crystal	symmetry	case	theory	result
Al3Ga5TeSe7	P3m1	at 1.5 GPa	HSE06+D3	lattice parameter a 3.759 Å; lattice parameter c 31.92 Å; mass density 4.719 g/cm³; average nearest-neighbor distance 2.453 Å; min. Se–1NN distance 2.439 Å; longest center-to-vertex distance in the Se coordination polyhedron 2.453 Å
In2AgAuNi2	Amm2	-	revTPSS	mean density of states in a window of roughly ±0.2 eV centred on EF 0.474 states/eV per atom